crystal, space group, theory, result
K2TcI2Cl4, C2/m, r2SCAN+rVV10, mean Bader charge (K) 0.87 e; mean Bader charge (Tc) 1.49 e; mean Bader charge (I) -0.41 e; mean Bader charge (Cl) -0.61 e
tetragonal Au₆InGa, P4/mmm, DFT (r2SCAN), states at the Fermi level 0.31 per eV per atom
triclinic SrC₄O₄·3H₂O, P-1, r2SCAN+rVV10, elastic constant (C44) 17.0 GPa; elastic constant (C55) 17.8 GPa; elastic constant (C66) 10.7 GPa; elastic constant (C14) 1.5 GPa; elastic constant (C15) -2.8 GPa; elastic constant (C16) -4.1 GPa
rhombohedral Sb₂(PO₄)₃, R-3, DFT (r2SCAN), nearest neighbours (P–O) 1.52 Å; nearest neighbours (Sb–O) 1.95 Å
tetragonal SrPt₂ZnAl, I-4m2, DFT (r2SCAN), quadrupole coupling size (Zn) 5.64 MHz; highest NQR line (Zn) 1.69 MHz; field gradient Vzz (Al) -0.46 ×10²¹ V/m²; field gradient's asymmetry (Al) 0.00; quadrupole coupling size (Al) 1.63 MHz; highest NQR line (Al) 0.488 MHz
monoclinic Cs₂NpBr₄F₂, C2/m, r2SCAN+U, volume 33.9 Å³ per atom
hexagonal Mg₆PtAu₂, P-62m, DFT (r2SCAN), plasma frequency 6.42 eV; rms Fermi velocity 9.83 ×10⁵ m/s; resistivity times mean free path 12.0 ×10⁻¹⁶ Ω m²; lowest plasma frequency 5.64 eV; highest plasma frequency 6.78 eV; resistivity times mean free path along best axis 11.1 ×10⁻¹⁶ Ω m²
TlCu2GaS4, I-42m, DFT (r2SCAN), formation energy -0.51 eV per atom